First-principles data

Crystal & Symmetry & Functional & Computed band gap [eV] \\
\hline
PtAgBi2 & P-3m1 & hybrid DFT (HSE06) & 0.00 \\